{"compound": "Al5Ga2P4As3", "space_group": "R3m", "method": "r2SCAN meta-GGA", "calculated band gap [eV]": 1.53}
{"compound": "N2Te3O2", "space_group": "C2/c", "method": "vdW-DF2", "remark": "doubtful", "density of states within about 0.4 eV of the Fermi level [states/eV per atom]": 0.181}
{"compound": "Os2B3", "space_group": "P63/mmc", "method": "r2SCAN meta-GGA", "density of states within about 0.2 eV of the Fermi level [states/eV per atom]": 0.166, "shear modulus (Hill average) [GPa]": 214.2, "Young's modulus (Hill average) [GPa]": 534.7, "elastic constant C11 [GPa]": 554.9, "elastic constant C12 [GPa]": 208.4, "elastic constant C33 [GPa]": 913.1}
{"compound": "Pt5Rh", "space_group": "P4/mmm", "system": "ε_biax = +4.5% in the (001) plane, all other strains zero", "method": "AM05", "density of states within about 0.2 eV of the Fermi level [states/eV per atom]": 2.091}
{"compound": "GaSc3Y4O12", "space_group": "P-1", "method": "r2SCAN meta-GGA", "formation energy [eV/atom]": -3.68}
{"compound": "CSe2", "space_group": "P42/mnm", "system": "at 2 GPa", "method": "mBJ", "mean electron effective mass [m_e]": 0.79}
{"compound": "Fe5Ti", "space_group": "F-43m", "method": "HSE06 hybrid DFT", "remark": "doubtful", "net magnetic moment [μB/atom]": 2.03}
{"compound": "Sn3CdO4", "space_group": "I4mm", "method": "r2SCAN meta-GGA", "mean electron effective mass [m_e]": 0.69}